DFT results

(101) surface of α-cristobalite SiO$_{2}$ with 4.9 Q³ silanols/nm², loss peak (mostly the O-H stretch of hydrogen-bonded OH bonded to Ge; the higher in wavenumber of 2 such) in the infrared difference spectrum (after less before, reacting groups only, field normal to the surface, 20 cm-1 line width) of the step Ge-O-H* + HfCl4 → Ge-O-HfCl3* + HCl (earlier: GeCl4 binds at O-H and loses Cl as HCl, then H2O replaces the grafted group's Cl with OH, releasing HCl (three times)), A$_{cell}$ = 1.6 nm²; r²SCAN+rVV10 (remark: such values missed their lab check in r2SCAN+rVV10; the product may have lower forms); vibrational frequency in the harmonic approximation: 3520 cm^-1